RPBE//rev-vdW-DF2 predicts that the reaction Mo(PF3)6* → Mo(PF3)5* + PF3* on Mo(110) precovered with 3.4 I per nm² (1.75 nm² cell) (remark: the barrier may be too high, as the path starts above the reactants' lowest state; only an estimate, as no saddle converged) has a transition-state energy relative to the gas-phase reactant of 2.05 eV. rev-vdW-DF2 predicts that CH3CH2OH(ads) → CH3CH2O(ads) + H(ads) on acetylacetonate-covered Ir(111) (3.1 ligands/nm²) (1.61 nm² cell, acac: acetylacetonate) (remark: this method missed its lab check on clean surfaces' barriers; the layer has a lower arrangement that the search missed; the layer rearranges into a lower form than its reference; the search may have missed a lower arrangement of the layer; any barrier to entering the layer is left out) has a transition-state energy relative to the gas-phase reactant of 0.23 eV. optB88-vdW//rev-vdW-DF2 predicts that the reaction Ru(hfac)2(CO)2* → Ru(hfac)2(CO)* + CO* on Ru(0001) precovered with 13.2 Al per nm² (1.59 nm² cell, hfac: hexafluoroacetylacetonate) (remark: the same calculation in rev-vdW-DF2 missed its lab check on clean surfaces' barriers; the surface itself rearranges; the search may have missed a lower arrangement of the layer) has a transition-state energy relative to the gas-phase reactant of -2.77 eV. optB88-vdW//rev-vdW-DF2 predicts that SiCl4(a) → SiCl3(a) + Cl(a) on Si-terminated t-WSi2(112) predosed to a coverage of 6.4 Br atoms/nm² (supercell area of 1.24 nm²) (remark: the same calculation in rev-vdW-DF2 missed its lab check on clean surfaces' barriers; the layer has a lower arrangement that the search missed; the surface itself rearranges; counts from the reactant's rearranged layer; the top may be too high, as its layer is in a higher form than the reactant's) has a transition-state energy relative to the gas-phase reactant of 1.44 eV. optB88-vdW//rev-vdW-DF2 gives the loss of one H atom from adsorbed CH3OH to the Rh(111) surface, leaving CH2OH* and H*, at an oxygen precoverage of 11.9 atoms per nm² (supercell area of 1.01 nm²) (remark: the same calculation in rev-vdW-DF2 missed its lab check on clean surfaces' barriers; the barrier may be too high, as the path starts above the reactants' lowest state; any barrier to entering the layer is left out) a transition-state energy relative to the gas-phase reactant of 0.29 eV. RPBE//rev-vdW-DF2 gives the reaction Al(CH3)2Cl* → Al(CH3)Cl* + CH3* on Al/Ni-terminated NiAl(110) precovered with 1.2 iPr-dad per nm² (1.64 nm² cell, iPr-dad: 1,4-diisopropyl-1,4-diazabutadiene) a transition-state energy relative to the gas-phase reactant of 0.61 eV. rev-vdW-DF2 gives the reaction SiH2I2* → SiHI2* + H* on Si-terminated NbSi2(10-12) precovered with 3.9 N(CH3)2 per nm² (supercell area of 1.53 nm²) (remark: this method missed its lab check on clean surfaces' barriers; the surface itself rearranges; the layer rearranges into a higher form than its reference, and a lower one may exist; any barrier to entering the layer is left out; only an estimate, as no saddle converged) a transition-state energy relative to the gas-phase reactant of 0.16 eV. optB88-vdW//rev-vdW-DF2 gives SiH3Cl(ads) → SiH2Cl(ads) + H(ads) on Si-terminated tetragonal MoSi2(112), PF3-precovered at 4.0 nm⁻² (supercell area of 1.24 nm²) (remark: the same calculation in rev-vdW-DF2 missed its lab check on clean surfaces' barriers; the layer has a lower arrangement that the search missed; the search may have missed a lower arrangement of the layer) a transition-state energy relative to the gas-phase reactant of -0.03 eV and a transition-state energy relative to that on the clean surface, both referenced to the gas phase of -0.05 eV. RPBE//rev-vdW-DF2 gives the reaction Si2Cl6* → 2 SiCl3* on Co/Si-terminated CoSi(100) precovered with 20.5 Co per nm² (1.17 nm² cell) (remark: the path may rise further; only an estimate, as no saddle converged; further bonds break past the saddle) a transition-state energy relative to the gas-phase reactant of 0.95 eV. optB88-vdW//rev-vdW-DF2 predicts that the reaction SiH3OC(CH3)(CHC(CH3)(O))* → acac* + SiH3* on Ni/Si-terminated NiSi(010) (axes b < a < c) (acac: acetylacetonate) (remark: the same calculation in rev-vdW-DF2 missed its lab check) has a transition-state energy relative to the gas-phase reactant of -2.31 eV.